Simulation summary

ZrIr4Sn6, (001) film, about 10 Å thick (on the ordered crystal's own axes), with Ge for the outermost Sn
functional: PBEsol
average nearest-neighbor distance: 2.587 angstrom
separation of the outermost nuclei along the surface normal: 8.816 angstrom
minimum distance d_min from a substitution site to any atom in the rest of the slab: 2.527 angstrom

CaZnAl, thin (100)-oriented layer, roughly 9 angstroms thick, using the ordered phase's crystallographic axes, outermost aluminum atoms replaced by indium
functional: PBEsol
average nearest-neighbor distance: 2.793 angstrom
separation of the outermost nuclei along the surface normal: 7.256 angstrom
minimum distance d_min from a substitution site to any atom in the rest of the slab: 2.706 angstrom

Ta8Cr in I4/mmm, (110) surface, 6.9 Å film
functional: r2SCAN
average nearest-neighbor distance: 2.730 angstrom
slab thickness between the outermost nuclei: 4.536 angstrom
closest atom–atom distance: 2.623 angstrom

CaMg2Cu4, (100) film, about 8 Å thick (on the ordered crystal's own axes), with Au for the outermost Cu
functional: PBEsol
average nearest-neighbor distance: 2.661 angstrom
separation of the outermost nuclei along the surface normal: 6.508 angstrom
minimum distance d_min from a substitution site to any atom in the rest of the slab: 2.662 angstrom

SrAg5Se4 in Immm, (100) surface, 6.3 Å film
functional: r2SCAN
average nearest-neighbor distance: 2.627 angstrom
slab thickness between the outermost nuclei: 4.779 angstrom
closest atom–atom distance: 2.529 angstrom

U2Ni2In in P4/mbm, (100) surface, 3.7 Å film
functional: PBEsol
average nearest-neighbor distance: 2.545 angstrom
slab thickness between the outermost nuclei: 2.035 angstrom
closest atom–atom distance: 2.530 angstrom

ScAu2Zn(110) in Fm-3m, No. 225, t_film = 9.2 Å
functional: r2SCAN
average nearest-neighbor distance: 2.783 angstrom
slab thickness between the outermost nuclei: 6.990 angstrom
closest atom–atom distance: 2.765 angstrom

Sc2Pd3Sn2 in R3m, (11-20) surface, 11.3 Å film
functional: r2SCAN
average nearest-neighbor distance: 2.712 angstrom
slab thickness between the outermost nuclei: 9.359 angstrom
closest atom–atom distance: 2.630 angstrom

Nb2Mo3(110) in P4/mmm, No. 123, t_film = 6.7 Å
functional: r2SCAN
average nearest-neighbor distance: 2.709 angstrom
slab thickness between the outermost nuclei: 4.496 angstrom
closest atom–atom distance: 2.616 angstrom

SrPd2ZnAl in I-4m2, (100) surface, 4.2 Å film
functional: r2SCAN
average nearest-neighbor distance: 2.590 angstrom
slab thickness between the outermost nuclei: 2.138 angstrom
closest atom–atom distance: 2.414 angstrom

NbPd, thin (101)-oriented layer, around 9 Å thick, {111} surface in the parent cubic setting, substitutional Mn on the outermost Nb sites
functional: PBEsol
average nearest-neighbor distance: 2.687 angstrom
separation of the outermost nuclei along the surface normal: 6.726 angstrom
minimum distance d_min from a substitution site to any atom in the rest of the slab: 2.685 angstrom

RhCoCuAl3 in Amm2, (010) surface, 10.4 Å film
functional: r2SCAN
average nearest-neighbor distance: 2.473 angstrom
slab thickness between the outermost nuclei: 8.759 angstrom
closest atom–atom distance: 2.396 angstrom